{"compound": "protactinium plutonium oxide (PaPuO₄)", "space_group": "R-3m", "method": "DFT (r2SCAN)", "magnetization M [μ_B/atom]": 0.00}
{"compound": "neodymium oxychloride", "space_group": "P4/nmm", "method": "r2SCAN shifted to the HSE06 gap", "RI (long-wavelength limit)": 1.99, "optical dielectric constant": 3.95, "589 nm refractive index": 2.02, "long-wavelength birefringence": 0.038, "birefringence Δn at 589 nm": 0.040, "Abbe number V_d": 43}
{"compound": "Y₃Ga₇Al₂ intermetallic", "space_group": "Cmmm", "method": "DFT (r2SCAN)", "ΔH_f [eV atom⁻¹]": -0.52}
{"compound": "ZrTe2", "space_group": "R-3m", "method": "r2SCAN+rVV10", "C11 [GPa]": 70.7, "C12 [GPa]": 15.1, "C13 [GPa]": 8.9, "C33 [GPa]": 34.6, "C44 [GPa]": 4.5, "C14 [GPa]": -0.7}
{"compound": "rubidium protactinium plutonium sulfide (Rb₄PaPu₃S₈)", "space_group": "R-3m", "method": "r2SCAN+rVV10", "Pa local moment [Bohr magnetons]": 1.02, "Pu local moment [Bohr magnetons]": 4.93}
{"compound": "Ti₃Ni₃Rh intermetallic", "space_group": "P6₃/m", "method": "DFT (r2SCAN)", "intensity reflection coefficient at 450 nm [%]": 58, "intensity reflection coefficient at 550 nm [%]": 56, "intensity reflection coefficient at 633 nm [%]": 57, "intensity reflection coefficient at 650 nm [%]": 57}
{"compound": "calcium europium iridium oxide (Ca₂EuIrO₆)", "space_group": "R-3", "method": "DFT (r2SCAN)", "calculated band-gap energy (incl. SOC) [eV]": 0.00}
{"compound": "Sr3Pd4In4", "space_group": "Immm", "method": "DFT (r2SCAN)", "electron occupation of the 4d subshell per palladium atom": 9.5, "barycentre of the filled part of the Pd 4d band referenced to the Fermi energy [eV]": -2.83, "electron occupation of the 5s subshell per indium atom": 1.3, "barycentre of the filled part of the In 5s band referenced to the Fermi energy [eV]": -5.50, "electron occupation of the 5p subshell per indium atom": 2.3, "barycentre of the filled part of the In 5p band referenced to the Fermi energy [eV]": -2.40}
{"compound": "C₂₀H₂₈Na₂O₂₆Zn", "space_group": "C2/m", "method": "r2SCAN+rVV10", "magnitude of the Zn quadrupole coupling constant [MHz]": 1.38, "Zn NQR frequency ν_NQR (highest line) [MHz]": 0.410}
{"compound": "Zr4GaGe", "space_group": "P4/mcc", "method": "DFT (r2SCAN)", "unscreened Drude plasma frequency ħω_p [eV]": 3.74, "minimum principal-axis bare plasma energy ħω_p,min [eV]": 3.25, "ħω of the lowest plasmon [eV]": 16.90, "solar-weighted absorptance of an optically thick sample [%]": 45, "daylight transmission at 10 nm thickness [%]": 26, "hyperbolic bandwidth [eV]": 0.00}
{"compound": "La₄Ru₂Ag intermetallic", "space_group": "P1", "method": "DFT (r2SCAN)", "plasma frequency [eV]": 1.36, "square root of the mean-square Fermi velocity [×10⁵ m/s]": 1.62, "ρλ [×10⁻¹⁶ Ω m²]": 46.4, "lowest plasma frequency ω_p [eV]": 1.29, "maximum Drude plasma frequency [eV]": 1.43, "ρλ product along the best axis [×10⁻¹⁶ Ω m²]": 41.6}
{"compound": "TiCoAl intermetallic", "space_group": "Pnma", "method": "DFT (r2SCAN)", "absorption cross section per unit volume of a small sphere in water from 400 to 700 nm [μm²/μm³]": 13, "absorption cross section per unit volume of a small sphere in water from 700 to 1350 nm [μm²/μm³]": 3.8}
{"compound": "barium tungsten rhenium oxide (Ba₈W₃Re₂O₂₄)", "space_group": "R-3m", "method": "DFT (r2SCAN)", "plasma frequency [eV]": 0.39, "square root of the mean-square Fermi velocity [×10⁵ m/s]": 0.66, "ρλ [×10⁻¹⁶ Ω m²]": 245, "lowest plasma frequency ω_p [eV]": 0.07, "maximum Drude plasma frequency [eV]": 0.48, "ρλ product along the best axis [×10⁻¹⁶ Ω m²]": 165}
{"compound": "orthorhombic germanium(IV) sulfide", "method": "r2SCAN+rVV10", "average Bader volume of Ge [Å^3]": 12.5, "average Bader volume of S [Å^3]": 31.0}
{"compound": "SrCaMgBi₂ intermetallic", "space_group": "Cmc2₁", "method": "r2SCAN+rVV10 shifted to the HSE06 gap", "calculated offset of the absorption onset above the band gap [eV]": 0.48, "threshold energy for direct absorption of 10 per micrometer [eV]": 2.03, "direct absorption coefficient at 589 nm [per μm]": 13, "ideal solar cell efficiency η (thickness L = 0.5 μm, direct absorption) [%]": 14.9}
{"compound": "SrAg₂GeSe₂S₂", "space_group": "C2", "method": "DFT (r2SCAN)", "average electron effective mass [mₑ]": 0.26}
{"compound": "C₄H₇N₇O₄", "space_group": "P-1", "method": "hybrid DFT (HSE06)", "calculated E_g [eV]": 2.82}
{"compound": "BaMgAuZn₂ intermetallic", "space_group": "Imm2", "method": "DFT (r2SCAN)", "average volume per atom [Å3/atom]": 23.7}
{"compound": "magnesium manganese sulfide (MgMnS₂)", "space_group": "R3m", "method": "DFT (r2SCAN)", "energy separation to the next valence band of the same spin [eV]": 0.13}
{"compound": "niobium ruthenium silicide (Nb₂Ru₃Si₂)", "space_group": "R3m", "method": "DFT (r2SCAN)", "dE_g/dP [meV/GPa]": -3.5, "calculated volume deformation potential of the band gap a_V [eV]": 0.84, "calculated direct band gap deformation potential ∂E_g,dir/∂ln V [eV]": 1.84, "bulk modulus −V(∂P/∂V) [GPa]": 237}
{"compound": "VCrC", "space_group": "Fdd2", "method": "DFT (r2SCAN)", "⟨q_Bader⟩(V) [e]": 1.04, "⟨q_Bader⟩(Cr) [e]": 0.77, "⟨q_Bader⟩(C) [e]": -1.81}
{"compound": "tungsten molybdenum telluride (WMo₂Te₆)", "space_group": "P-6m2", "method": "r2SCAN+rVV10", "E(VB) − E(VB−1) [eV]": 0.13}
{"compound": "K3Y3TeS8", "space_group": "R-3m", "method": "r2SCAN+rVV10", "ΔH_f [eV atom⁻¹]": -1.75}
{"compound": "Ti₆TaAl₅ intermetallic", "space_group": "Cmmm", "method": "DFT (r2SCAN)", "unscreened Drude plasma frequency ħω_p [eV]": 2.06, "minimum principal-axis bare plasma energy ħω_p,min [eV]": 1.98, "ħω of the lowest plasmon [eV]": 17.00, "−Re(ε)/Im(ε) at a wavelength of 633 nm": 0.01, "solar-weighted absorptance of an optically thick sample [%]": 42, "daylight transmission at 10 nm thickness [%]": 19}
{"compound": "Fe3Au2", "space_group": "I4/mmm", "method": "DFT (r2SCAN)", "C11 [GPa]": 190, "C12 [GPa]": 143, "C13 [GPa]": 145, "C33 [GPa]": 190, "C44 [GPa]": 69.7, "C66 [GPa]": 57.7}
{"compound": "NaLaBe2H8", "space_group": "P-3", "method": "DFT (r2SCAN)", "E(VB) − E(VB−1) [eV]": 0.00}
{"compound": "Ag₃ZrBr₂Cl₆", "space_group": "C2/m", "method": "r2SCAN+rVV10", "magnitude of the Br quadrupole coupling constant [MHz]": 219, "Br NQR frequency ν_NQR (highest line) [MHz]": 122}
{"compound": "calcium palladium phosphide (CaPd₂P₂)", "space_group": "P4/nmm", "method": "DFT (r2SCAN)", "interband contribution to ε_2 at 3 eV": 5.1, "interband contribution to ε_2 at 5 eV": 6.1}
{"compound": "C6H5AsN2S2", "space_group": "P-1", "method": "r2SCAN+rVV10 shifted to the HSE06 gap", "calculated offset of the absorption onset above the band gap [eV]": 0.08, "threshold energy for direct absorption of 10 per micrometer [eV]": 2.55, "direct absorption coefficient at 589 nm [per μm]": 0.00, "ideal solar cell efficiency η (thickness L = 0.5 μm, direct absorption) [%]": 16.4}
{"compound": "CdI2-type zirconium diselenide", "method": "r2SCAN+rVV10 shifted to the HSE06 gap", "calculated offset of the absorption onset above the band gap [eV]": 0.89, "threshold energy for direct absorption of 10 per micrometer [eV]": 1.97, "direct absorption coefficient at 589 nm [per μm]": 21, "ideal solar cell efficiency η (thickness L = 0.5 μm, direct absorption) [%]": 10.9}
{"compound": "ordered Sr₀.₅Ca₀.₅Mg₁₅O₁₆", "space_group": "P4/mmm", "method": "r2SCAN shifted to the HSE06 gap", "RI (long-wavelength limit)": 1.71, "optical dielectric constant": 2.92, "589 nm refractive index": 1.73, "long-wavelength birefringence": 0.001, "birefringence Δn at 589 nm": 0.001, "Abbe number V_d": 62}
{"compound": "HoZnSn2", "space_group": "P4/nmm", "method": "DFT (r2SCAN)", "electron occupation of the 5p subshell per tin atom": 2.9, "barycentre of the filled part of the Sn 5p band referenced to the Fermi energy [eV]": -2.79}